Task: estimate the r2SCAN meta-GGA result for Pd9InPb2 (space group P-3m1).
Answer: volume 16.6 Å³/atom